First-principles data

According to transition-state theory on rev-vdW-DF2//r²SCAN+rVV10, the reaction O-Sn(NMe2)3* + OH → O-Sn(NMe2)2(NMeCH2)* + H2O (hydrogen abstraction by a radical; following O-H* + Sn(NMe2)4 → O-Sn(NMe2)3* + HNMe2; the grafted Sn is bonded to one O of the surface) on OH-terminated α-cristobalite SiO2(101), 4.9 single SiOH/nm² (1.63 nm² cell) (remark: not checked against measurements; depends on whether the radical takes a hydrogen bond; the products lie above the transition state; the surface has already gained unpaired spins) has a log10[k(100 °C)/s⁻¹], starting from the adsorbed state of 6.7, a log10[k(200 °C)/s⁻¹], starting from the adsorbed state of 7.9, a log10[k(300 °C)/s⁻¹], starting from the adsorbed state of 8.6 and a log10[k(400 °C)/s⁻¹], starting from the adsorbed state of 9.2.
At the HSE06 on r²SCAN geometries level, an O atom (bonded to 4 In at 2.11 to 2.22 Å) in amorphous In2O3 (defect-free, quenched sample 4) (remark: such values missed their lab check; a learned potential made the glass) shows a C_Q(¹⁷O) of -2.15 MHz.
At the transition-state theory on rev-vdW-DF2//r²SCAN+rVV10 level, H2O adsorbed on a full inhibitor layer of benzotriazole (bound by benzotriazole → C6H4N3* + ½ H2; 4.7 per nm²) on bare Cu(111) (1.48 nm² cell, gas at 10 Pa) (remark: r2SCAN+rVV10 missed its lab check on layers' densities and losses; includes a rearrangement of the surface) shows a log10 of the equilibrium fractional coverage by the intact molecule at 250 °C, ignoring reactions of -9.7.
According to r²SCAN ΔSCF, a Zn atom (with a share of the trapped electrons; neighbours O at 1.95 and 2.27 Å; H at 1.75 Å; nearest metal Ga at 2.32 Å; 1.75 Å from the defect) at an O vacancy holding one H (charge -1; as H on metal; the missing O was bonded to 1 In and 2 Zn; nearest metals Zn at 1.9 Å, In at 2.4 Å, Zn at 2.8 Å, Ga at 3.2 Å and Ga at 3.4 Å) in low-density amorphous InGaZnO4 (5.24 g/cm³) (remark: not checked against measurements; a learned potential made the glass; metals trap two of the electrons, and in HSE06 such forms are almost never as stable as charge +1; without the cell's charged background, about 0.2 eV higher per unit of positive charge) has a Zn 2p core-level binding energy shift relative to the Zn average in the defect-free film of 0.33 eV.